Computed values

KHgTlTe (F-43m, No. 216) was studied in vdW-DF-cx, where its mean electron mass equals 0.32 m_e.

Cd<sub>4</sub>ZnS<sub>4</sub>Te (I-4m2, No. 119) was studied in DFT-PBEsol, where its mean electron mass equals 0.09 m_e.

Within PBEsol+D3, In<sub>4</sub>GaP<sub>4</sub>As (I-4m2, No. 119) is found to have a mean electron mass of 0.05 m_e.

PdSeO<sub>3</sub> (C2/m, No. 12) was studied in optB88-vdW (remark: doubtful: differences from other cells or methods may come from unequal k-meshes, smearings or other settings), where its mean electron mass equals 1.29 m_e.

Within AM05, GeC7 (Cm) is found to have a mean electron mass of 0.41 m_e.

Rb<sub>2</sub>Li<sub>4</sub>Br<sub>5</sub>Cl (C2, No. 5) was studied in vdW-DF-cx, where its mean electron mass equals 0.36 m_e.

Within DFT-r2SCAN, Ba<sub>2</sub>N<sub>6</sub>BrCl (Pm, No. 6) is found to have a mean electron mass of 0.99 m_e.

Within DFT-HSE06, AgAs<sub>2</sub> (P2<sub>1</sub>/c, No. 14) is found to have a mean electron mass of 0.20 m_e.

Within DFT (LDA), a 2D form of CdBr<sub>2</sub> (R-3m, No. 166) (1-layer) is found to have a mean electron mass of 0.34 m_e.

Within DFT-PBEsol, Au4C6Se3S3 (P1) (remark: doubtful: the gap is so narrow that the bands may be inverted) is found to have a mean electron mass of 0.22 m_e.

Within SCAN+rVV10, SrPtWO<sub>6</sub> (P312, No. 149) is found to have a mean electron mass of 2.55 m_e.

A 2D form of α-SnSe (N = 2 layers) was studied in r2SCAN+rVV10, where its mean electron mass equals 0.18 m_e.